Compound  System  Theory  Shortest N–Ru bond length between adsorbate and surface [Å]
atomic N adsorbed on Ru(0001) precovered with 2.9 tmm per nm²  1.02 nm² cell, tmm: trimethylenemethane  rev-vdW-DF2  1.89